DFT results

gaseous Ti(NMe2)4(PMe3) was studied in PBE0-D3(BJ), where its Ti-N distance (centre to ligand) equals 1.934 Å, its Ti-P distance (centre to ligand) equals 2.839 Å, its intrinsic atomic orbital charge on the central Ti equals 1.28 e and its Bader charge on the central Ti equals 2.12 e. the first intermediate in the aqueous cleavage of the Ti-N bond of Ti(OOH)(OH)2-NHTi(OH)3 (a cluster model of titanium nitride in peroxide) by H3PO4 (3 further explicit waters, etchant at 1 mol/L, a path on which the metal first binds the new group; at this point: with the bond whole and a new group other than water on the metal) was studied in B3LYP-D4/C-PCM, where its Ti-N distance (bond to the leaving group) equals 2.165 Å. Within PBE0-D3(BJ), gaseous Ti(NEt2)(OMe)3 is found to have a Ti-N distance (centre to ligand) of 1.881 Å, a shortest Ti-O distance (centre to ligand) of 1.790 Å, a longest Ti-O distance (centre to ligand) of 1.800 Å, an intrinsic atomic orbital charge on the central Ti of 1.45 e and a Bader charge on the central Ti of 2.26 e. Within ωB97X-D3(BJ), gaseous Ti(NMe2)(OH)⁻ (doublet, anion of: (dimethylamido)(hydroxo)titanium) is found to have a Ti-N distance of 1.969 Å, a Ti-O distance of 1.864 Å and a N-Ti-O angle of 143 degrees. the gas-phase reaction Ti(N(CH3)2)4 + cyclo[CH2SiH2CH2SiH2] → Ti(CH2SiH2CH2SiH2N(CH3)2)(N(CH3)2)3 (second reactant: a molecular model of a carbosilane ring of two Si; surface modeled: a low-k organosilicate) was studied in ωB97X-D3(BJ), where its Ti-N distance (broken bond, in the product) equals 5.05 Å, its Ti-N Mayer bond order (broken bond, in the product) equals 0.00, its Ti-C distance (new bond in the product) equals 2.11 Å, its Ti-C Mayer bond order (new bond in the product) equals 0.97, its Si-N distance (new bond in the product) equals 1.73 Å and its Si-N Mayer bond order (new bond in the product) equals 1.05. Within PBE0-D3(BJ), gaseous Ti(NHMe)(OMe)3 is found to have a Ti-N distance (centre to ligand) of 1.885 Å, a Ti-O distance (centre to ligand) of 1.795 Å, an intrinsic atomic orbital charge on the central Ti of 1.47 e and a Bader charge on the central Ti of 2.27 e. the first transition state in the aqueous cleavage of the Ti-N bond of Ti(OH)3-NHTi(OH)3 (a cluster model of the oxidised surface of a nitride of Ti) by two HF (3 further explicit waters, etchant at 1 mol/L, its parts already together, a path on which the metal first binds the new group; at this point: Ti-F forms and H transfer) was studied in B3LYP-D4/C-PCM, where its Ti-N distance (bond to the leaving group) equals 2.134 Å, its magnitude of the imaginary frequency equals 80 cm-1, its Ti-F distance (forming bond) equals 3.114 Å and its angle between the forming bond and the bond to the leaving group equals 75 degrees. Within PBE0-D3(BJ), gaseous Ti(NMe2)3(OSiMe3) is found to have a Ti-N distance (centre to ligand) of 1.890 Å, a Ti-O distance (centre to ligand) of 1.826 Å, an intrinsic atomic orbital charge on the central Ti of 1.37 e and a Bader charge on the central Ti of 2.17 e. the second intermediate in the aqueous cleavage of the Ti-N bond of Ti(OH)3-NHTi(OH)3 (a cluster model of the oxidised surface of a nitride of Ti) by two HF (3 further explicit waters, etchant at 1 mol/L, its parts already together, a path on which the metal first binds the new group; at this point: with the bond whole and a new group other than water on the metal) was studied in B3LYP-D4/C-PCM, where its Ti-N distance (bond to the leaving group) equals 2.150 Å. gaseous Ti(NMe2) was studied in PBE0-D3(BJ), where its Ti-N distance (centre to ligand) equals 1.914 Å, its intrinsic atomic orbital charge on the central Ti equals 0.41 e and its Bader charge on the central Ti equals 0.62 e. Within B3LYP-D4/C-PCM, the first transition state in the aqueous cleavage of the Ti-N bond of Ti(OH)3-NHTi(OH)3 (a cluster model of the oxidised surface of a nitride of Ti) by HF2⁻ (3 further explicit waters, etchant at 1 mol/L, a path on which the metal first binds the new group; at this point: Ti-F forms) is found to have a Ti-N distance (bond to the leaving group) of 2.050 Å, a magnitude of the imaginary frequency of 90 cm-1, a Ti-F distance (forming bond) of 2.983 Å and an angle between the forming bond and the bond to the leaving group of 67 degrees. Within B3LYP-D4/C-PCM, the intermediate in the aqueous cleavage of the Ti-N bond of Ti(OH)3-NHTi(OH)3 (a cluster model of the oxidised surface of a nitride of Ti) by HF (3 further explicit waters, etchant at 1 mol/L, a path on which the metal first binds the new group; at this point: with the bond whole and a new group other than water on the metal) is found to have a Ti-N distance (bond to the leaving group) of 2.177 Å, a Ti-F distance (new bond) of 1.874 Å and an angle between the new bond and the bond to the leaving group of 84 degrees. Within B3LYP-D4/C-PCM, the first transition state in the aqueous cleavage of the Ti-N bond of Ti(OH)3-NH2 (a cluster model of the oxidised surface of a nitride of Ti) by HO2⁻ (keeping its O-O bond) (3 further explicit waters, etchant at 1 mol/L, a path on which the metal first binds the new group; at this point: Ti-O forms) is found to have a Ti-N distance (bond to the leaving group) of 2.210 Å, a magnitude of the imaginary frequency of 60 cm-1, a Ti-O distance (forming bond) of 3.360 Å and an angle between the forming bond and the bond to the leaving group of 71 degrees. the second transition state in the aqueous cleavage of the Ti-N bond of TiF3-NH2 (a cluster model of the oxidised surface of a nitride of Ti) by F⁻ (3 further explicit waters, etchant at 1 mol/L, a path on which the metal first binds the new group; at this point: Ti-N breaks) was studied in B3LYP-D4/C-PCM, where its Ti-N distance (bond to the leaving group) equals 3.674 Å and its magnitude of the imaginary frequency equals 48 cm-1. Within B3LYP-D4/C-PCM, the second transition state in the aqueous cleavage of the Ti-N bond of Ti(OH)3-NH2 (a cluster model of the oxidised surface of a nitride of Ti) by HF (3 further explicit waters, etchant at 1 mol/L, a path on which the metal first binds the new group; at this point: Ti-N breaks) is found to have a Ti-N distance (bond to the leaving group) of 3.017 Å and a magnitude of the imaginary frequency of 167 cm-1. gas-phase protolytic ligand exchange between TiBr4 and (CH3)3CNH2 forming Ti((CH3)3CNH)Br3 and HBr was studied in ωB97X-D3(BJ), where its Ti-N distance (new bond in the first product) equals 1.81 Å, its Ti-N Mayer bond order (new bond in the first product) equals 1.32, its Hirshfeld charge on the Ti in the first product equals 0.36 e, its H-Br distance (new bond in the second product) equals 1.42 Å and its H-Br Mayer bond order (new bond in the second product) equals 0.99. Within B3LYP-D4/C-PCM, the first intermediate in the aqueous cleavage of the Ti-N bond of Ti(OH)3-NHTi(OH)3 (a cluster model of the oxidised surface of a nitride of Ti) by H2SO4 (3 further explicit waters, etchant at 1 mol/L, its parts already together, a path on which the metal first binds the new group; at this point: with the bond whole and a new group other than water on the metal) is found to have a Ti-N distance (bond to the leaving group) of 2.113 Å. the first transition state in the aqueous cleavage of the Ti-N bond of Ti(NH2)3-NHTi(NH2)3 (a cluster model of a nitrogen-rich nitride of Ti) by HF2⁻ (3 further explicit waters, etchant at 1 mol/L, a path on which the metal first binds the new group; at this point: Ti-F forms) was studied in B3LYP-D4/C-PCM, where its Ti-N distance (bond to the leaving group) equals 2.145 Å, its magnitude of the imaginary frequency equals 74 cm-1, its Ti-F distance (forming bond) equals 2.927 Å and its angle between the forming bond and the bond to the leaving group equals 94 degrees. gaseous Ti(NMe2)(OH)2⁻ (singlet, anion of: (dimethylamido)dihydroxotitanium) was studied in ωB97X-D3(BJ) (remark: a ground state's spin is unsure), where its Ti-N distance equals 1.955 Å, its Ti-O distance (center to ligand) equals 1.886 Å, its N-Ti-O angle equals 117 degrees and its O-Ti-O angle equals 124 degrees. Within ωB97X-D3(BJ), the transition state of the gas-phase ligand exchange Ti(N(CH3)2)4 + Al(CH3)3 → Ti(N(CH3)2)3(CH3) + Al(N(CH3)2)(CH3)2 (singlet path) is found to have a Ti-N distance (breaking bond) of 3.59 Å, a Ti-N Mayer bond order (breaking bond) of 0.00, a Al-C distance (breaking bond) of 2.47 Å, a Al-C Mayer bond order (breaking bond) of 0.22, a Ti-C distance (forming bond) of 2.18 Å and a Ti-C Mayer bond order (forming bond) of 0.91. Within ωB97X-D3(BJ), the transition state of the gas-phase ligand exchange Ti(N(CH3)2)4 + SiH2Cl2 → Ti(N(CH3)2)3Cl + SiH2ClN(CH3)2 (singlet path) is found to have a Ti-N distance (breaking bond) of 2.19 Å, a Ti-N Mayer bond order (breaking bond) of 0.42, a Si-Cl distance (breaking bond) of 2.26 Å, a Si-Cl Mayer bond order (breaking bond) of 0.81, a Ti-Cl distance (forming bond) of 3.62 Å and a Ti-Cl Mayer bond order (forming bond) of 0.10. Within PBE0-D3(BJ), gaseous Ti(NH2)(OMe)3 is found to have a Ti-N distance (centre to ligand) of 1.893 Å, a Ti-O distance (centre to ligand) of 1.789 Å, an intrinsic atomic orbital charge on the central Ti of 1.48 e and a Bader charge on the central Ti of 2.29 e. Within PBE0-D3(BJ), gaseous Ti(N(CH3)2)4 is found to have a Ti-N distance (centre to ligand) of 1.903 Å, an intrinsic atomic orbital charge on the central Ti of 1.33 e and a Bader charge on the central Ti of 2.12 e. Within ωB97X-D3(BJ), gaseous Ti(NMe2)4 (name: tetrakis(dimethylamido)titanium (TDMAT)) is found to have a Ti-N distance (center to ligand) of 1.897 Å, a smallest N-Ti-N angle of 109 degrees and a largest N-Ti-N angle of 110 degrees. the product complex of the gas-phase ligand exchange Ti(N(CH3)2)4 + AlH3 → TiH(N(CH3)2)3 + AlH2(N(CH3)2) (2S+1 = 1) was studied in ωB97X-D3(BJ), where its Ti-N distance (bond that the reaction breaks) equals 2.22 Å, its Ti-N Mayer bond order (bond that the reaction breaks) equals 0.45, its Al-H distance (bond that the reaction breaks) equals 3.97 Å, its Al-H Mayer bond order (bond that the reaction breaks) equals 0.00, its Ti-H distance (bond that the reaction forms) equals 1.71 Å and its Ti-H Mayer bond order (bond that the reaction forms) equals 0.97. Within ωB97X-D3(BJ), the gas-phase ligand exchange Ti(N(CH3)2)4 + BH3 → TiH(N(CH3)2)3 + BH2N(CH3)2 is found to have a Ti-N distance (reacting bond in the first reactant) of 1.90 Å, a Ti-N Mayer bond order (reacting bond in the first reactant) of 0.96, a Hirshfeld charge on the Ti in the first reactant of 0.51 e, a B-H distance (reacting bond in the second reactant) of 1.20 Å, a B-H Mayer bond order (reacting bond in the second reactant) of 0.98 and a Hirshfeld charge on the B in the second reactant of 0.18 e. Within ωB97X-D3(BJ), gaseous Ti(NEtMe)3⁻ (triplet, anion of: tris(ethylmethylamido)titanium) is found to have a Ti-N distance (center to ligand) of 2.022 Å, a smallest N-Ti-N angle of 112 degrees and a largest N-Ti-N angle of 117 degrees. Within B3LYP-D4/C-PCM, the first transition state in the aqueous cleavage of the Ti-N bond of Ti(NH2)3-NHTi(NH2)3 (a cluster model of a nitrogen-rich nitride of Ti) by HF with H3O⁺ (3 further explicit waters, etchant at 1 mol/L, its parts already together, a path on which the metal first binds the new group; at this point: Ti-F forms) is found to have a Ti-N distance (bond to the leaving group) of 2.091 Å, a magnitude of the imaginary frequency of 82 cm-1, a Ti-F distance (forming bond) of 3.041 Å and an angle between the forming bond and the bond to the leaving group of 90 degrees. the second intermediate in the aqueous cleavage of the Ti-N bond of Ti(OOH)(OH)2-NHTi(OH)3 (a cluster model of titanium nitride in peroxide) by HO2⁻ (keeping its O-O bond) (3 further explicit waters, etchant at 1 mol/L, a path on which the metal first binds the new group; at this point: with the bond whole and a new group other than water on the metal) was studied in B3LYP-D4/C-PCM, where its Ti-N distance (bond to the leaving group) equals 2.086 Å. the TiF3–NH2 molecule in water (dash indicates the target bond, before onset of attack) was studied in B3LYP-D4/C-PCM, where its Ti-N distance (bond to the leaving group) equals 1.842 Å. the reactant complex of the gas-phase ligand exchange Ti(N(CH3)2)4 + AlCl3 → Ti(N(CH3)2)3Cl + Al(N(CH3)2)Cl2 (singlet) was studied in ωB97X-D3(BJ), where its Ti-N distance (bond that the reaction breaks) equals 2.13 Å, its Ti-N Mayer bond order (bond that the reaction breaks) equals 0.52, its Al-Cl distance (bond that the reaction breaks) equals 2.14 Å, its Al-Cl Mayer bond order (bond that the reaction breaks) equals 1.05, its Ti-Cl distance (bond that the reaction forms) equals 3.68 Å and its Ti-Cl Mayer bond order (bond that the reaction forms) equals 0.08. Within B3LYP-D4/C-PCM, the first transition state in the aqueous cleavage of the Ti-N bond of TiF3-NH2 (a cluster model of the oxidised surface of a nitride of Ti) by F⁻ (3 further explicit waters, etchant at 1 mol/L, a path on which the metal first binds the new group; at this point: Ti-F forms) is found to have a Ti-N distance (bond to the leaving group) of 2.209 Å, a magnitude of the imaginary frequency of 140 cm-1, a Ti-F distance (forming bond) of 2.781 Å and an angle between the forming bond and the bond to the leaving group of 89 degrees.